DFT results

| Compound | Case | Method | CQ(⁶⁹Ga) [MHz] | Spin-up minus spin-down electron count in the atom's Voronoi cell [electrons] |
|---|---|---|---|---|
| GaN (gallium(III) nitride) | (As(N)–As(N)) defect complex, charge +1, spin 1/2, about Cs symmetry, nucleus: Ga with 4 N at 1.95 to 1.96 Å, 3.31 Å from the atom with the most spin, mean of 2 alike | DD-PBE0 on HSE06 geometries | 5.24 | 0.001 |